{"compound": "Ru (21-30) GB structure 2 with S_i at site 1 and O_i at site 3", "method": "r2SCAN meta-GGA", "excess volume [Å]": 0.933, "specific resistance [fΩ m²]": 1.478}
{"compound": "σ-bond insertion of SnF2 into H3Si–F", "method": "CCSD(T) (PySCF, basis: cc-pV(T+d)Z)", "complex binding energy [kJ/mol]": 35.29}
{"compound": "(11-21) GB in Ru with O inserted in interstice 3", "method": "r2SCAN (VASP, on a learned potential's structure, cutoff ev: 450, mesh ang: 32, semicore: True)", "segregation energy per defect [eV]": -0.85}
{"compound": "H hopping along P(for O)-Si⁴⁺-O in amorphous SiO2, model E (around 31: Si-O-Si 120° and 120°)", "method": "HSE06 (VASP, on a learned potential's structure)", "hopping barrier [eV]": 2.51}
{"compound": "O hopping along Si³⁺-O-Si³⁺ at a Si(111)/SiO2 interface, model E (across 12: Si-O-Si 128°)", "method": "r2SCAN (VASP, relaxed, arrangements: 3)", "energy of formation relative to the atom in the silicon crystal [eV]": 4.20}
{"compound": "arsenic incorporated interstitially in an amorphous Ti0.50Si0.50 film contacting Si (site 3 of sample 6, with 2 titanium and 6 silicon neighbors)", "method": "r2SCAN (VASP, unrelaxed)", "segregation energy with respect to a bulk site [eV]": 3.19, "electron injection barrier shift [eV]": -0.039}
{"compound": "C-segregated Σ5(310) GB of Mo (2-fold cell, interstitial position 1)", "method": "LDA (CP2K, on a learned potential's structure)", "specific resistance [fΩ m²]": 1.023}
{"compound": "Σ3 twist (110) tungsten grain boundary with an impurity P atom occupying interstice 1", "method": "r2SCAN (CP2K, on a learned potential's structure, mesh ang: 28, transmission mesh ang: 130)", "specific resistance [fΩ m²]": 1.854}
{"compound": "O–Ge_Si–O hop of B in a-SiO2 (model A, +1 charge state, Ge at the Si⁴⁺ position, around 76, θ(Si–O–Si) = 137° and 158°)", "method": "HSE06 hybrid DFT", "formation energy (references: atom in bulk crystalline Si, host with the same charge) [eV]": -3.63}
{"compound": "O/Ni_2ML/Co(0001) (+1.5% strain)", "method": "the mean of r2SCAN and BEEF-vdW", "E_ads(O) at 1/4 ML [eV]": -2.52, "work function change at 1/4 ML [eV]": 0.74, "ΔE for exchanging the top two layers in the presence of oxygen [eV atom⁻¹]": 0.00}
{"compound": "O on Rh(111) under +1.5% strain", "method": "HSE06 (our DFT code)", "E_ads(O) at 1/4 ML [eV]": -1.61, "work function change at 1/4 ML [eV]": 0.71}
{"compound": "Si migration along the Si⁰–Si²⁺–O path at the Si(001)/SiO2 interface (model A, entry 22, Si–Si = 2.38 Å, ∠Si–O–Si = 139°)", "method": "r2SCAN (CP2K, on a learned potential's structure, mesh: 2)", "energy of formation relative to the atom in the silicon crystal [eV]": 3.83}
{"compound": "monolayer Pt/Ir(111) surface with adsorbed oxygen", "method": "the mean of r2SCAN and BEEF-vdW", "E_ads(O) at 1/4 ML [eV]": -0.64, "E_ads(O) from 1/4 to 1/2 ML [eV]": -0.08, "adsorption energy E_ads of the O added between 1/2 and 1 ML [eV]": 1.02, "work function change at 1/4 ML [eV]": 0.40, "perpendicular O–substrate stretch at θ = 1/4 ML [cm-1]": 452, "ΔE for exchanging the top two layers in the presence of oxygen [eV atom⁻¹]": -0.071}
{"compound": "Σ = 7 (123) boundary in W with O inserted into interstice 1", "method": "r2SCAN (CP2K, on a learned potential's structure, mesh ang: 28, transmission mesh ang: 130)", "specific resistance [fΩ m²]": 1.419}
{"compound": "sample 2 of the contact of amorphous Ti0.33Si0.67 on silicon with Si replaced by S at plane 1, site 1 (4 Si neighbours)", "method": "r2SCAN meta-GGA", "dopant-induced volume change [Å3]": 5.58, "energy change remaining after removal of the dopant [eV]": 0.00071, "absolute residual volume change after dopant removal [Å3]": 0.23}
{"compound": "C hopping along O-Si⁴⁺-O at a Si(001)/SiO2 interface, model A (around 30: Si-O-Si 161° and 154°) at +4.0% strain", "method": "HSE06 hybrid DFT", "energy of formation relative to the atom in the silicon crystal [eV]": 3.92}